SrCl2(111)/Mg4Nb2O9(0001) by r2SCAN+rVV10 with HSE06 band edges => VBO (SrCl2 − Mg4Nb2O9) 1.23 eV, CBO (SrCl2 − Mg4Nb2O9) 2.64 eV
BaSnO3(110)/Cu2O(110) by r2SCAN+rVV10 with HSE06 band edges => VBO (BaSnO3 − Cu2O) -2.03 eV, CBO (BaSnO3 − Cu2O) -1.39 eV
R-3 MgTiO3(01-12) on R-3c TeO3(01-12), fit 3 by r2SCAN+rVV10 with HSE06 band edges => VBO (MgTiO3 − TeO3) 0.865 eV, CBO (MgTiO3 − TeO3) 2.98 eV
ZnSe(111)A/InSe(0001) [P6_3/mmc] by r2SCAN+rVV10 with HSE06 band edges => VBO (ZnSe − InSe) 0.661 eV, CBO (ZnSe − InSe) 1.88 eV